solid Y(C9H15O2)3(bipy) (C9H15O2 has SMILES CC(C)C(=O)C=C([O-])C(C)C) (molecular solid, P-1, 4 f.u. per primitive cell, assumed isostructural with the erbium analogue) was studied in rev-vdW-DF2, where its average Y–O bond length equals 2.319 Å, its average Y–N bond length equals 2.570 Å, its closest intermolecular O···H contact equals 2.33 Å, its closest intermolecular C···H contact equals 2.64 Å, its minimum intermolecular H–H distance equals 2.15 Å and its closest intermolecular Y···C contact equals 4.19 Å.

Within DD-PBE0 on HSE06 geometries, a Sr substitutional on Ga in wurtzite GaN (charge 0, spin 1/2, about Cs symmetry, nucleus: Ga with 4 N at 1.93 to 1.95 Å, 4.61 Å from the atom with the most spin, mean of 2 alike) (remark: rough, as it's sensitive to the k-mesh; the isotropic part lacks core polarization) is found to have a ⁶⁹Ga isotropic hyperfine coupling of -3.63 MHz and a b(⁶⁹Ga) (axial hf term, A∥ = a + 2b) of 3.33 MHz.

the surface reaction IrF₆_ads → IrF₅_ads + F_ads on Ir(211) with 7.3 × 10¹⁴ cm⁻² of preadsorbed NH (A = 1.09 nm²) was studied in optB88-vdW//rev-vdW-DF2 (remark: the same calculation in rev-vdW-DF2 missed its lab check on clean surfaces' barriers; the layer rearranges into a higher form than its reference, and a lower one may exist; the clean surface's value is doubtful), where its ΔEa,app (covered − clean), with gas-phase reference states equals 0.52 eV.

Within LAK on r²SCAN geometries, an O atom (bonded to 2 In and 2 Ga; 2.90 Å from the defect) at an O vacancy holding one H (charge -1; as H on metal; the missing O was bonded to 1 In and 2 Ga; nearest metals Ga at 1.7 Å, Ga at 1.9 Å, In at 1.9 Å, In at 3.2 Å and In at 3.3 Å) in amorphous In-Ga oxide (In:Ga = 2:1) (remark: such values missed their lab check; a learned potential made the glass; it may ionize in a larger cell; metals trap two of the electrons, and in HSE06 such forms are almost never as stable as charge +1) is found to have a ¹⁷O QCC (C_Q) of -2.36 MHz.

Within ωB97M-V//ωB97X-D3(BJ), an intermediate in the gas-phase ligand-exchange reaction NbI₅ + TiCl₄ → NbClI₄ + TiCl₃I (spin singlet, original and newly formed bonds coexisting) (remark: not checked against measurements) is found to have a 298 K enthalpy referenced to the isolated reactants of -20.6 kJ/mol.

Al3Sc [Pm-3m] (L12 structure, in compression along [110], other stresses relaxed) was studied in PBEsol, where its true compressive stress at 0.8% compression equals 1.56 GPa, its true compressive stress at 2% compression equals 4.07 GPa, its true compressive stress at 4% compression equals 8.75 GPa, its true compressive stress at 6% compression equals 14.6 GPa, its true compressive stress at 8% compression equals 21.5 GPa and its true compressive stress at 10% compression equals 29.4 GPa.

K_i at the undissociated 60° dislocation core in Si [Fd-3m] (Burgers vector 1/2⟨110⟩, line along ⟨110⟩, glide plane (111), core structure: glide set, with a 5/7 ring and its core atoms paired along the line, one defect per 15.4 Å of line) was studied in HSE06 on r²SCAN geometries (remark: not checked against measurements), where its stable q (core site, EF − EV = Eg/2) equals 1 e, its equilibrium charge state q in the bulk for EF = E_VBM + Eg/2 equals 1 e and its bulk defect level (+1/-1) above Ev equals 0.87 eV.

ML GaS atop polar ML CuBiP₂S₆ (√3×√3 on 1×1, 30° twist, polar layer lattice-matched by strain, its polarization P directed toward GaS, contact at its Cu-side surface) was studied in optB86b-vdW (remark: not checked against measurements), where its computed band-gap energy equals 2.03 eV.

Within r²SCAN+rVV10, a neutral Pb atom on Si's site in Br-covered Si(001)-2×1 (2.36 nm² cell) (remark: this method missed its lab check) is found to have a segregation energy from layer 9 to the surface layer, negative if favorable of -0.29 eV, a segregation energy from the ninth to the second atomic layer, negative if favourable of -0.20 eV, a layer-9-to-layer-3 segregation energy, inter-row position, negative values favour segregation of -0.25 eV, a third-layer segregation energy under a dimer row, referenced to the ninth layer, negative if favourable of 0.04 eV, an E_seg(9→4), inter-row site, negative = favourable of -0.24 eV and an E_seg, 9th → 4th layer, under a dimer row (negative if favorable) of 0.16 eV.

Within PBEsol, layered hexagonal phase of ZnO with a beryllium cation fraction of 8.33%, constrained to stay flat (epitaxial constraint: wurtzite-phase (0001), biaxial strain -2%, single quasirandom configuration, Zn₄₄Be₄O₄₈) (remark: not checked against measurements) is found to have a total energy difference with respect to the wurtzite-phase film of 309.1 meV per formula unit.

Within DD-r²SCAN, a Mg substitutional on Sc neighboring a Sc vacancy in cubic Sc₂O₃ [Ia-3] (charge-state-specific ground-state geometry) (remark: the supercell may bias an open shell's anisotropy; not checked against measurements) is found to have a (dE_f/dε_∥)_min over orientations, (001) biaxial strain, tension positive, q = -1, EF = E_VBM of -71 meV/%, a largest (most positive) strain derivative of the formation energy among defect orientations, (001) biaxial tension, charge state -1, Fermi level at the valence band maximum of 38 meV/%, a strain derivative of the defect formation energy for uniaxial stress along [110] (tensile strain positive), charge state -1, EF at the VBM, minimum over defect orientations of -67 meV/% and an upper limit over orientations of the formation energy vs. tensile strain slope, uniaxial stress along [110], charge -1, Fermi energy at the valence band edge of 97 meV/%.

Within r²SCAN ΔSCF on r²SCAN+rVV10 geometries, a surface O atom (bonded to Ga, and to Ta of the adsorbate; 1.0 Å above the adsorbate-free surface's top heavy atom) beside reacted TaCl5 (split into Cl4Ta (on Ga and O) and Cl (on Ga)) on bare β-Ga2O3(010) (coverage 0.73 per nm²) (remark: its lab check passed, but had no case like this; the surface is metastable, as it has a lower form; other products may be lower) is found to have an O 1s core-level binding energy (CLBE, from the surface's pre-adsorption vacuum level, aligned to one measured peak) of 537.26 eV, a ΔEB(O 1s) relative to the substrate line of 0.92 eV, an initial-state contribution to the substrate-referenced oxygen 1s binding-energy shift of 1.19 eV and an O 1s final-state shift vs. the substrate line of -0.27 eV.

an isolated Ti atom dissolved in a-SiOₓ of composition x = 1.5 (for q = 0, averaged over cells with only the lowest-energy site of each counted) was studied in r²SCAN (remark: not checked against measurements; the glass is a bond-switching model; the glass settled further in some cells), where its solution energy relative to bulk Ti equals 1.70 eV and its solution energy relative to a free titanium atom equals -2.95 eV.

An O atom (bonded to 3 Ga; 3.88 Å from the defect) at an O vacancy (charge +2; the missing O was bonded to 3 Ga; nearest metals Ga at 2.3 Å, Ga at 2.3 Å, Ga at 2.9 Å, Ga at 3.0 Å and Zn at 3.3 Å) in amorphous Ga-Zn-O with Ga:Zn = 5:1 was studied in LAK on r²SCAN geometries (remark: such values missed their lab check; a learned potential made the glass; includes a lasting rearrangement of the glass), where its ¹⁷O QCC (C_Q) equals 4.19 MHz.

Within r²SCAN on r²SCAN+rVV10 geometries, a C atom (in CH3O3Zn; bonded to 3 H and O) of the adsorbed product of the step O-ZnMe* + O3 → O-Zn(OOOMe)* (earlier: ZnMe2 binds at O-H and loses Me as CH4) on α-cristobalite SiO₂(101) slab with single (Q3) silanols at a coverage of 4.9 nm⁻² (areal coverage of 0.61 per square nanometer) (remark: the product may have lower forms) is found to have a ground-state QTAIM charge of C of 0.45 e, a Bader charge on C in the core-hole state, including the charge of the hole of -0.63 e and an adsorbate's uptake of Bader electrons in response to core ionisation (overstates the charge transfer) of 0.10.

Within harmonic transition-state theory on rev-vdW-DF2, the reaction AlCl3* → AlCl2* + Cl* on Al-terminated Al3Ti(110) precovered with 15.0 F per nm² (1.4 nm² cell) (remark: this method missed its lab check on clean surfaces' barriers; the saddle has no imaginary mode on a rigid slab; the surface itself rearranges; counts from the reactant's rearranged layer; may include a further rebuilding of the surface; any barrier to entering the layer is left out; may be too fast, as any rise to the separated fragments isn't counted) is found to have a log10 of the reactive uptake coefficient at 300 °C, excluding site blocking by the layer of -0.8.

the exchange reaction In(C₂H₅)₂(CH₃)(g) + Zn(C₂H₅)₂(g) → In(C₂H₅)₃(g) + Zn(C₂H₅)(CH₃)(g) was studied in ωB97X-D3(BJ), where its ΔSr(T = 298 K, P = 1 bar) equals -2.9 J/(mol K) and its change in zero-point energy on reaction equals -0.6 kJ/mol.

Ru(tmm)(CO)3 adsorbed on Al-terminated RuAl(100) precovered with 1.9 tmm per nm² (1.61 nm² cell, tmm: trimethylenemethane) was studied in r²SCAN+rVV10//rev-vdW-DF2 (remark: the same calculation in rev-vdW-DF2 missed its lab check on clean surfaces; it binds differently on the clean surface), where its change in E_ads with respect to the pristine surface (positive = less strongly bound) equals -0.14 eV.

Within harmonic transition-state theory on r²SCAN+rVV10//rev-vdW-DF2, the reaction SiH* → H* + Si* on Si/Ti-terminated Ti5Si3(0001) (remark: the same calculation in rev-vdW-DF2 missed its lab check on barriers; run without spin, with rev-vdW-DF2's change with spin added; the program warned about an electronic state; the barrier may be too low, as DFT didn't follow the whole path) is found to have a log10 of the forward rate constant in s⁻¹ at 200 °C of 10.7, a log10 of the forward rate constant in s⁻¹ at 300 °C of 11.1, a log10 of the forward rate constant in s⁻¹ at 400 °C of 11.4 and a log10 kb (s⁻¹ per site, unit coverages) at 300 °C of 2.8.

interstitial H in amorphous In-Ga-Zn oxide (In:Ga:Zn = 3:2:1) (174-atom sample no. 5) was studied in HSE06 + transition-state theory with r²SCAN prefactors (remark: a learned potential made the glass; the activation energy is too high, to judge by measurements), where its log10 of the defect diffusivity in cm²/s, charge +1, 100 °C equals -14.1.

Within LAK ΔSCF on r²SCAN geometries, amorphous In-Ga-O with In:Ga = 1:2 (quenched sample no. 5, free of defects) (remark: such values missed their lab check; a learned potential made the glass) is found to have a Δ(ΔBE) vs. crystalline In₂O₃ (mean O 1s BE minus mean In 3d BE) of 0.10 eV and a shift in mean XPS binding energy difference (O 1s − Ga 2p), referenced to crystalline β-phase Ga₂O₃ of -0.27 eV.

Within HSE06 on r²SCAN geometries, a Ga atom (bonded to 5 O; 3.67 Å from the defect) at interstitial H (charge +1; as a hydroxyl; nearest metals Ga at 2.4 Å, Ga at 2.5 Å, Ga at 3.2 Å, Ga at 3.2 Å and In at 3.5 Å) in amorphous InGaZnO_x (In/Ga/Zn molar ratio 2/3/1) (remark: such values missed their lab check; a learned potential made the glass; includes a lasting rearrangement of the glass) is found to have a C_Q(⁷¹Ga) of -38.1 MHz.

Within r²SCAN, an O atom (bonded to 3 Ga at 1.81 to 1.90 Å) in amorphous In-Ga oxide (In:Ga = 1:5) (defect-free, quenched sample 5) (remark: such values missed their lab check; a learned potential made the glass) is found to have a ¹⁷O QCC (C_Q) of 5.84 MHz and an asymmetry ηQ of the quadrupole coupling tensor of 0.08.

Within r²SCAN ΔSCF on HSE06 geometries, an added Al atom (bonded to 4 O at 1.74 to 1.82 Å; 2.3 Å into the amorphous InGaZn4O7 from the interface) at Al on Zn's site with added H (charge +2; 3.6 Å into the amorphous InGaZn4O7 from the interface) in a stack of a-HfO₂ on a-InGaZn₄O₇ (remark: atoms' shifts narrowly missed their lab check; one small model of the interface) is found to have a XPS binding energy of Al 2p from the valence-band edge of amorphous InGaZn₄O₇, with single-line calibration to experiment of 72.75 eV.

A C interstitial in α-Al₂O₃ (charge state -2, free-carrier scattering neglected, defect concentration 1 × 10²⁰ cm⁻³, T = 300 K, RTA) was studied in PBEsol (partly with r²SCAN force constants) + T-matrix and Boltzmann transport (remark: the same calculation in r2SCAN missed its lab check on dopants that give free carriers; the defect's scattering is probably a little low), where its vibrational frequency below which modes carry 50% of the phonon heat flux equals 4.2 THz and its phonon mean free path Λ corresponding to a normalized cumulative thermal conductivity of 50% equals 38 nm.

Sc-doped tetragonal (P42/nmc) HfO₂ with Sc on 6.25% of cation sites and compensating vacancies on 1.56% of O sites (Hf₃₀Sc₂O₆₃ SQS supercell, one configuration, matched to the polar phase's (001) plane at -2% biaxial strain, own lowest-energy orientation) was studied in r²SCAN (remark: the same calculation in r2SCAN+rVV10 missed its lab check), where its energy relative to the polar orthorhombic Pca2_1 film equals 56.8 meV per formula unit.

Within RPBE//rev-vdW-DF2, Pt(cyclo[C(CH₂)CHCHCHCH])* on Pt(111) (remark: the same calculation in rev-vdW-DF2 missed its lab check; an adsorbate's ring lies on the surface, and has nearly left its metal) is found to have a formation energy relative to Pt(s), CH₄(g) and H₂(g) of 7.92 eV.

Within r²SCAN+rVV10//rev-vdW-DF2, the reaction Mo((CH3)3CN)2(N(CH3)2)2* → Mo((CH3)3CN)(N(CH3)2)2* + (CH3)3CN* on Mo(110) precovered with 5.7 CH3 per nm² (1.75 nm² cell) (remark: the same calculation in rev-vdW-DF2 missed its lab check on clean surfaces' barriers; getting through the layer probably has a higher barrier) is found to have a barrier height from the adsorbed reactant to the transition state of 0.44 eV and a transition-state level on the energy profile, with the gas-phase reactant as zero of -0.54 eV.

An Al substitutional on Si neighboring a Cl substitutional on C in 4H-SiC [P6₃mc] (4H polytype, charge -1, spin 1/2, on the hexagonal site of C and the quasi-cubic site of Si, about C1 symmetry, nucleus: Al with 3 C at 1.92 to 1.93 Å and 1 Cl at 2.25 Å, part of the defect, 3.8 Å from the atom with the most spin) was studied in DD-PBE0 on HSE06 geometries, where its e²qQ/h of ²⁷Al equals 24.9 MHz and its Voronoi spin population of the atom equals 0.000 electrons.

one In atom on free-standing graphene with a single C vacancy, at 2% biaxial tension was studied in RPBE on r²SCAN+rVV10 geometries (remark: the same calculation in r2SCAN+rVV10 missed its lab check), where its adsorption energy at the most stable site, relative to the isolated atom (positive = bound) equals 2.13 eV, its saddle-point energy for passing through, measured from the free-atom limit equals 1.22 eV, its ΔE_min (ref. adatom on pristine sheet) equals -1.57 eV and its ΔETS for passing through the sheet (ref. adatom on pristine sheet) equals 1.77 eV.

Within PW6B95-D3(BJ)//ωB97X-D3(BJ), the gas-phase conversion of PtF₆ to PtClF₅ via protonolysis by HCl with release of HF (remark: the same calculation in ωB97M-V missed its lab check on activation energies; strong spin-orbit coupling is left out) is found to have an enthalpy of the transition state at 298 K relative to the separated reactants for step 1 of 2 on the triplet pathway of -19.3 kJ/mol.

Within r²SCAN, a Zn atom (bonded to 4 O; 3.24 Å from the defect) at an O vacancy holding two H (charge 0; as two H on metals; the missing O was bonded to 2 In and 2 Zn; nearest metals Zn at 2.1 Å, In at 2.3 Å, In at 2.5 Å, In at 3.0 Å and Zn at 3.3 Å) in amorphous In-Zn-O with In:Zn = 2:1 (remark: such values missed their lab check; a learned potential made the glass; includes a lasting rearrangement of the glass; the sign means little, as η is near 1) is found to have a ⁶⁷Zn NQCC (C_Q) of 9.0 MHz and an asymmetry ηQ of the quadrupole coupling tensor of 0.93.